{"formula": "MoTiN2", "sg": "P-6m2", "xc": "r²SCAN", "formation energy [eV/atom]": -1.11}